Simulation summary

| Compound | Space group | Case | Functional | Remark | Result | measured |
|---|---|---|---|---|---|---|
| HfW | Pm-3m | (110) surface, 11.6 Å film | r2SCAN | doubtful: it includes the strain energy of another functional's geometry | surface energy 2.27 J/m² | - |
| NaFeAs | P4/nmm | W$_\text{Na}$, site fraction 1/8 | TPSS | - | density of states within about 0.4 eV of the Fermi level 0.692 states/eV per atom; net spin moment of the cell 0.005 μB; largest spin moment on one atom 2.051 μB | - |
| ferroelectric orthorhombic ZrO$_2$(100) | - | slab thickness = 10.5 Å | HSE06@PBE | - | electron affinity 3.06 eV | ZrO2 (phase not stated): electron affinity 2.4 eV |
| SrCl$_2$ | Pnnm | - | PBEsol | - | lattice constant a 6.604 Å; lattice constant b 6.654 Å; lattice constant c 4.446 Å; density 2.695 g/cm³; mean distance to the nearest neighbour 2.872 Å; shortest distance between two atoms 2.872 Å | SrCl2 (cubic, Fm-3m): density 3.05 g/cm³ |
| hcp Y(11-20) | P6$_3$/mmc | slab thickness = 7.2 Å | r2SCAN | doubtful: it includes the strain energy of another functional's geometry | surface energy 1.03 J/m² | - |
| In$_3$Se$_2$S | - | nanosheet | PBEsol | - | calculated band gap 1.75 eV | - |
| CaMg2Bi2 | P-3m1 | Sb substituting for Bi, 1 in 12 | PBEsol | - | substitution energy -0.35 eV | - |
| Mo4Se7S | - | neutral Se vacancy (site 1 of 3) in a sheet, 36-atom cell | PBE | doubtful | ionization potential 5.33 eV | - |